First-principles data

Compound	Space group	System	Theory	Remark	Result
4H-silicon carbide	-	vacancy on the carbon sublattice, lowest-energy structure taken separately for each charge	HSE06	not checked against measurements	V_rel (q = 0) -2.1 Å³; rate of change of formation energy with (001) in-plane biaxial tensile strain at charge 0 71 meV/%; lowest slope of formation energy vs. tensile strain among defect orientations, uniaxial stress along [100], charge 0 -31 meV/%; rate of change of the formation energy with uniaxial-stress tensile strain along [100], q = 0, highest value over orientations 148 meV/%
zinc-blende SiGe	F-43m	interstitial F next to interstitial O, an ordered alloy, in its lowest form at each charge	DD-r2SCAN	not checked against measurements	relaxation volume (charge state -1, electron reservoir at the VBM) 15.5 Å³; ΔV_rel (q = -1, E_F = E_C) 18.1 Å³; minimum dE_f/dε over defect orientations for biaxial tensile strain in the (001) plane, q = -1, E_F at the VBM -117 meV/%; biaxial strain coefficient of the defect formation energy ((001) plane, tensile positive), highest value over all orientations, charge state -1, Fermi energy at the valence-band edge -105 meV/%; lowest slope of formation energy vs. tensile strain among defect orientations, uniaxial stress along [110], charge -1, Fermi level at the valence band maximum -105 meV/%; max ∂E_form/∂ε for [110] uniaxial stress, tension positive, maximum taken over orientations, charge state q = -1, ε_F = VBM 4 meV/%
monoclinic hafnium oxide	No. 14	sulfur substitutional on oxygen, lowest-energy structure taken separately for each charge	HSE06	not checked against measurements	V_rel (q = 0) 4.2 Å³; rate of change of formation energy with (001) in-plane biaxial tensile strain at charge 0 -282 meV/%; slope of defect formation energy vs. axial tensile strain, uniaxial stress in the [100] direction, q = 0 -12 meV/%
α-titanium	No. 194	substitutional cadmium impurity	RPBE	the same calculation in PBEsol missed its lab check	trace of the relaxation volume tensor 3.2 Å³; biaxial strain coefficient of the formation energy, (001) plane, tensile strain positive 2 meV/%; formation energy change per unit tensile strain under [100] uniaxial stress 1 meV/%
alpha-alumina	-	complex formed by a nitrogen substitutional on oxygen and a copper interstitial defect, lowest-energy structure taken separately for each charge	HSE06	not checked against measurements	relaxation volume (charge state +2, electron reservoir at the VBM) 13.1 Å³; ΔV_rel (q = +2, E_F = E_C) 29.6 Å³
c-silicon	-	complex formed by a fluorine interstitial defect and a fluorine interstitial defect, lowest-energy structure taken separately for each charge	DD-r2SCAN	-	V_rel (q = 0) 14.6 Å³; minimum dE_f/dε over defect orientations for biaxial tensile strain in the (001) plane, charge state 0 -243 meV/%; max. slope of formation energy vs. (001) biaxial tensile strain across orientational variants of the defect, charge 0 -49 meV/%; lowest slope of formation energy vs. tensile strain among defect orientations, uniaxial stress along [110], charge 0 -232 meV/%; rate of change of the formation energy with uniaxial-stress tensile strain along [110], q = 0, highest value over orientations 5 meV/%
Au	Fm-3m	Si on Au's site	r²SCAN	the same calculation in PBEsol missed its lab check	trace of the relaxation volume tensor -2.2 Å³; biaxial strain coefficient of the formation energy, (111) plane, tensile strain positive 11 meV/%; formation energy change per unit tensile strain under [100] uniaxial stress 1 meV/%
MnP-type nickel monosilicide	No. 62	iron substitutional on nickel	PBEsol	not checked against measurements	trace of the relaxation volume tensor -0.3 Å³; biaxial strain coefficient of the formation energy, (001) plane, tensile strain positive 55 meV/%; formation energy change per unit tensile strain under [100] uniaxial stress -2 meV/%
diamond-cubic germanium	No. 227	nickel interstitial defect, lowest-energy structure taken separately for each charge	DD-r2SCAN	-	V_rel (q = 0) 7.2 Å³; rate of change of formation energy with (001) in-plane biaxial tensile strain at charge 0 -43 meV/%; lowest slope of formation energy vs. tensile strain among defect orientations, uniaxial stress along [110], charge 0 -31 meV/%; rate of change of the formation energy with uniaxial-stress tensile strain along [110], q = 0, highest value over orientations -11 meV/%
face-centered cubic aluminum	-	substitutional yttrium impurity	r²SCAN	the same calculation in PBEsol missed its lab check	trace of the relaxation volume tensor 17.9 Å³; biaxial strain coefficient of the formation energy, (111) plane, tensile strain positive -122 meV/%; formation energy change per unit tensile strain under [100] uniaxial stress -35 meV/%
fcc iridium	No. 225	substitutional scandium impurity	r²SCAN	the same calculation in PBEsol missed its lab check	trace of the relaxation volume tensor 3.1 Å³; biaxial strain coefficient of the formation energy, (111) plane, tensile strain positive -107 meV/%; formation energy change per unit tensile strain under [100] uniaxial stress -32 meV/%
bixbyite In2O3	Ia-3	C on O's site next to N on O's site, in its lowest form at each charge	DD-r2SCAN	not checked against measurements	relaxation volume (charge state +3, electron reservoir at the VBM) 12.3 Å³; ΔV_rel (q = +3, E_F = E_C) 29.4 Å³; minimum dE_f/dε over defect orientations for biaxial tensile strain in the (001) plane, q = +3, E_F at the VBM -150 meV/%; biaxial strain coefficient of the defect formation energy ((001) plane, tensile positive), highest value over all orientations, charge state +3, Fermi energy at the valence-band edge -130 meV/%; lowest slope of formation energy vs. tensile strain among defect orientations, uniaxial stress along [110], charge +3, Fermi level at the valence band maximum -71 meV/%; max ∂E_form/∂ε for [110] uniaxial stress, tension positive, maximum taken over orientations, charge state q = +3, ε_F = VBM -29 meV/%
m-zirconia	-	rhodium substitutional on zirconium, lowest-energy structure taken separately for each charge	r²SCAN	not checked against measurements	relaxation volume (charge state -1, electron reservoir at the VBM) 0.6 Å³; ΔV_rel (q = -1, E_F = E_C) 0.5 Å³; dE_f/dε_∥ ((001) biaxial strain, tension positive, charge state -1, E_F = E_VBM) 43 meV/%; formation energy change per unit tensile strain under [100] uniaxial stress, q = -1, E_F at the valence band maximum -46 meV/%
rock-salt titanium nitride	No. 225	platinum substitutional on titanium	PBEsol	not checked against measurements	trace of the relaxation volume tensor 6.3 Å³; biaxial strain coefficient of the defect formation energy ((001) plane, tensile positive), lowest value over all orientations -214 meV/%; biaxial strain coefficient of the defect formation energy ((001) plane, tensile positive), highest value over all orientations -142 meV/%; strain derivative of the defect formation energy for uniaxial stress along [100] (tensile strain positive), minimum over defect orientations -119 meV/%; strain derivative of the defect formation energy for uniaxial stress along [100] (tensile strain positive), maximum over defect orientations -59 meV/%
IGZO (InGaZnO₄)	No. 10	complex formed by a lithium substitutional on zinc and a hydrogen interstitial defect, cation-ordered supercell, global-minimum configuration found per charge state	r²SCAN	not checked against measurements	V_rel (q = 0) -0.2 Å³; rate of change of formation energy with (001) in-plane biaxial tensile strain at charge 0 27 meV/%; slope of defect formation energy vs. axial tensile strain, uniaxial stress in the [100] direction, q = 0 2 meV/%
cubic diamond (carbon)	-	substitutional cadmium impurity, lowest-energy structure taken separately for each charge	r²SCAN	-	relaxation volume (charge state +1, electron reservoir at the VBM) 15.1 Å³; ΔV_rel (q = +1, E_F = E_C) 15.9 Å³; dE_f/dε_∥ ((001) biaxial strain, tension positive, charge state +1, E_F = E_VBM) -758 meV/%; formation energy change per unit tensile strain under [110] uniaxial stress, q = +1, E_F at the valence band maximum -374 meV/%
β-silicon nitride	-	complex formed by a phosphorus substitutional on silicon and a phosphorus substitutional on silicon, lowest-energy structure taken separately for each charge	DD-r2SCAN	not checked against measurements	relaxation volume (charge state -2, electron reservoir at the VBM) 3.8 Å³; ΔV_rel (q = -2, E_F = E_C) -0.7 Å³; dE_f/dε_∥ ((001) biaxial strain, tension positive, charge state -2, E_F = E_VBM) -77 meV/%; lowest slope of formation energy vs. tensile strain among defect orientations, uniaxial stress along [100], charge -2, Fermi level at the valence band maximum -57 meV/%; max ∂E_form/∂ε for [100] uniaxial stress, tension positive, maximum taken over orientations, charge state q = -2, ε_F = VBM 20 meV/%
α-quartz SiO2	P3221	vacancy of O next to a vacancy of O, in its lowest form at each charge	HSE06	not checked against measurements	V_rel (q = 0) -27.8 Å³; rate of change of formation energy with (001) in-plane biaxial tensile strain at charge 0 94 meV/%; lowest slope of formation energy vs. tensile strain among defect orientations, uniaxial stress along [100], charge 0 6 meV/%; rate of change of the formation energy with uniaxial-stress tensile strain along [100], q = 0, highest value over orientations 70 meV/%
B20 CoSi	P213	Re on Co's site	r²SCAN	not checked against measurements	trace of the relaxation volume tensor 9.6 Å³; site-projected magnetic moment at the solute, μ_solute 0.1 Bohr magnetons; total magnetization change on defect formation 2.5 Bohr magnetons; biaxial strain coefficient of the formation energy, (001) plane, tensile strain positive -182 meV/%; formation energy change per unit tensile strain under [100] uniaxial stress -66 meV/%
wurtzite zinc oxide	-	potassium substitutional on zinc, lowest-energy structure taken separately for each charge	HSE06	not checked against measurements	V_rel (q = 0) 14.6 Å³; rate of change of formation energy with (001) in-plane biaxial tensile strain at charge 0 -152 meV/%; lowest slope of formation energy vs. tensile strain among defect orientations, uniaxial stress along [100], charge 0 -47 meV/%; rate of change of the formation energy with uniaxial-stress tensile strain along [100], q = 0, highest value over orientations -36 meV/%
C54 titanium disilicide	-	hafnium substitutional on titanium	PBEsol	not checked against measurements	trace of the relaxation volume tensor 6.2 Å³; biaxial strain coefficient of the formation energy, (001) plane, tensile strain positive -95 meV/%; formation energy change per unit tensile strain under [100] uniaxial stress -46 meV/%
hexagonal close-packed ruthenium	-	substitutional iridium impurity	RPBE	the same calculation in PBEsol missed its lab check	trace of the relaxation volume tensor 0.6 Å³; biaxial strain coefficient of the formation energy, (001) plane, tensile strain positive -14 meV/%; formation energy change per unit tensile strain under [100] uniaxial stress -5 meV/%
B2 ruthenium aluminide	No. 221	platinum substitutional on ruthenium	r²SCAN	not checked against measurements	trace of the relaxation volume tensor 1.0 Å³; biaxial strain coefficient of the formation energy, (001) plane, tensile strain positive -14 meV/%; formation energy change per unit tensile strain under [100] uniaxial stress -5 meV/%
quartz-type germanium dioxide	-	complex formed by a fluorine substitutional on oxygen and a vacancy on the germanium sublattice, lowest-energy structure taken separately for each charge	HSE06	not checked against measurements	V_rel (q = 0) -11.2 Å³
MgO	Fm-3m	Pt on Mg's site, in its lowest form at each charge	DD-r2SCAN	not checked against measurements	V_rel (q = 0) 7.5 Å³
L12 Al3Sc	Pm-3m	Sb on Al's site	RPBE	not checked against measurements	trace of the relaxation volume tensor 9.4 Å³; biaxial strain coefficient of the defect formation energy ((001) plane, tensile positive), lowest value over all orientations -76 meV/%; biaxial strain coefficient of the defect formation energy ((001) plane, tensile positive), highest value over all orientations -75 meV/%; strain derivative of the defect formation energy for uniaxial stress along [100] (tensile strain positive), minimum over defect orientations -32 meV/%; strain derivative of the defect formation energy for uniaxial stress along [100] (tensile strain positive), maximum over defect orientations -31 meV/%
theta-copper dialuminide	No. 140	chromium substitutional on aluminum	r²SCAN	not checked against measurements	trace of the relaxation volume tensor -0.9 Å³; site-projected magnetic moment at the solute, μ_solute 3.5 Bohr magnetons; total magnetization change on defect formation 3.6 Bohr magnetons; biaxial strain coefficient of the formation energy, (001) plane, tensile strain positive -22 meV/%; formation energy change per unit tensile strain under [100] uniaxial stress -7 meV/%
wurtzite aluminum nitride	-	arsenic substitutional on nitrogen, lowest-energy structure taken separately for each charge	DD-r2SCAN	the spin is unsure; not checked against measurements	relaxation volume (charge state +2, electron reservoir at the VBM) 15.8 Å³; ΔV_rel (q = +2, E_F = E_C) 29.8 Å³; dE_f/dε_∥ ((001) biaxial strain, tension positive, charge state +2, E_F = E_VBM) -197 meV/%; lowest slope of formation energy vs. tensile strain among defect orientations, uniaxial stress along [100], charge +2, Fermi level at the valence band maximum -95 meV/%; max ∂E_form/∂ε for [100] uniaxial stress, tension positive, maximum taken over orientations, charge state q = +2, ε_F = VBM -20 meV/%
fcc copper	-	substitutional palladium impurity	r²SCAN	the same calculation in PBEsol missed its lab check	trace of the relaxation volume tensor 4.1 Å³; biaxial strain coefficient of the formation energy, (111) plane, tensile strain positive -53 meV/%; formation energy change per unit tensile strain under [100] uniaxial stress -7 meV/%